DFT results

When Cd$_{2}$SeTe (R3m) is calculated with HSE06@PBE, the calculated band gap is 0.78 eV.